First-principles data

Q: What does r²SCAN give for CaMg3Zn8 (space group P3m1)?
A: The width of hyperbolic range is 0.00 eV and the mean interband ε2 from 800 to 2500 nm is 72.

Task: estimate the r²SCAN result for CaPdSn4 (space group P21/m).
Answer: width of hyperbolic range 0.00 eV and mean interband ε2 from 800 to 2500 nm 59

Q: What does r²SCAN give for SrPd3Ag9 (space group C2/m)?
A: The width of hyperbolic range is 0.00 eV and the mean interband ε2 from 800 to 2500 nm is 32.

Q: What does r²SCAN give for MgZrIr2 (space group P4/mmm)?
A: The width of hyperbolic range is 0.00 eV and the mean interband ε2 from 800 to 2500 nm is 35.

Q: What does r²SCAN give for In5Ga6 (space group C2/m)?
A: The width of hyperbolic range is 0.00 eV and the mean interband ε2 from 800 to 2500 nm is 113.

Q: What does r²SCAN give for Ba3Sn8Bi (space group P3m1)?
A: The width of hyperbolic range is 0.00 eV and the mean interband ε2 from 800 to 2500 nm is 52.

Task: estimate the r²SCAN result for ScPdSn4 (space group I4/mcm).
Answer: width of hyperbolic range 0.00 eV and mean interband ε2 from 800 to 2500 nm 49

Q: What does r2SCAN+rVV10 give for La2YSe4 (space group Cmcm)?
A: The width of hyperbolic range is 0.25 eV and the mean interband ε2 from 800 to 2500 nm is 4.8.

Task: estimate the r²SCAN result for Sc3Zr2NbN6 (space group C2/m).
Answer: width of hyperbolic range 0.00 eV and mean interband ε2 from 800 to 2500 nm 29

Task: estimate the r²SCAN result for Mg6PdZn5 (space group P2/m).
Answer: width of hyperbolic range 0.00 eV and mean interband ε2 from 800 to 2500 nm 65

Q: What does r²SCAN give for La2Ir3PtSi4 (space group P-4m2)?
A: The width of hyperbolic range is 0.00 eV and the mean interband ε2 from 800 to 2500 nm is 35.

Task: estimate the r²SCAN result for Y3Rh4Zn (space group P4/mmm).
Answer: width of hyperbolic range 0.00 eV and mean interband ε2 from 800 to 2500 nm 36

Task: estimate the r²SCAN result for Sc5PdZn4 (space group P4/mmm).
Answer: width of hyperbolic range 0.00 eV and mean interband ε2 from 800 to 2500 nm 16

Q: What does r²SCAN give for Y4Pt3Au (space group Pmm2)?
A: The width of hyperbolic range is 0.00 eV and the mean interband ε2 from 800 to 2500 nm is 32.

Q: What does r²SCAN give for RhPd3Ge2 (space group Pmc21)?
A: The width of hyperbolic range is 0.00 eV and the mean interband ε2 from 800 to 2500 nm is 36.

Q: What does r²SCAN give for La3Mg4Al2 (space group C2/m)?
A: The width of hyperbolic range is 0.00 eV and the mean interband ε2 from 800 to 2500 nm is 36.

Task: estimate the r²SCAN result for La2Cu (space group I4/mmm).
Answer: width of hyperbolic range 0.00 eV and mean interband ε2 from 800 to 2500 nm 37

Q: What does r2SCAN+rVV10 give for BaCa3Pt (space group Pmn21)?
A: The width of hyperbolic range is 0.00 eV and the mean interband ε2 from 800 to 2500 nm is 33.

Task: estimate the r²SCAN result for Sr2PdGa3Sn4 (space group P-4m2).
Answer: width of hyperbolic range 0.00 eV and mean interband ε2 from 800 to 2500 nm 32

Q: What does r²SCAN give for Au (space group I4/mmm)?
A: The width of hyperbolic range is 0.00 eV and the mean interband ε2 from 800 to 2500 nm is 0.00.

Task: estimate the r²SCAN result for LaNiZn2Al (space group Imm2).
Answer: width of hyperbolic range 0.00 eV and mean interband ε2 from 800 to 2500 nm 42

Task: estimate the r²SCAN result for Ba3Zn11 (space group Immm).
Answer: width of hyperbolic range 0.00 eV and mean interband ε2 from 800 to 2500 nm 35

Task: estimate the r²SCAN result for BaMg2AuGa (space group I4mm).
Answer: width of hyperbolic range 0.00 eV and mean interband ε2 from 800 to 2500 nm 33

Task: estimate the r²SCAN result for Zr12IrIn3 (space group P4/mmm).
Answer: width of hyperbolic range 0.00 eV and mean interband ε2 from 800 to 2500 nm 54

Q: What does r²SCAN give for YPdIn (space group Pnma)?
A: The width of hyperbolic range is 0.00 eV and the mean interband ε2 from 800 to 2500 nm is 37.

Q: What does r2SCAN+rVV10 give for RbMnTe2 (space group I-4m2)?
A: The width of hyperbolic range is 0.00 eV and the mean interband ε2 from 800 to 2500 nm is 6.0.

Q: What does r²SCAN give for TiNbAl (space group P63/mmc)?
A: The width of hyperbolic range is 0.00 eV and the mean interband ε2 from 800 to 2500 nm is 42.

Task: estimate the r²SCAN result for Ti3FeCu2Al3 (space group P-62m).
Answer: width of hyperbolic range 0.00 eV and mean interband ε2 from 800 to 2500 nm 37

Q: What does r²SCAN give for Mg3Rh2PdIn3 (space group P-62m)?
A: The width of hyperbolic range is 0.00 eV and the mean interband ε2 from 800 to 2500 nm is 35.

Q: What does r²SCAN give for Ti3ZnN (space group Cmcm)?
A: The width of hyperbolic range is 0.00 eV and the mean interband ε2 from 800 to 2500 nm is 27.

Task: estimate the r²SCAN result for YCuZn3 (space group Cmcm).
Answer: width of hyperbolic range 0.00 eV and mean interband ε2 from 800 to 2500 nm 31

Q: What does r²SCAN give for Ni9RuGa2 (space group P4/mmm)?
A: The width of hyperbolic range is 0.00 eV and the mean interband ε2 from 800 to 2500 nm is 54.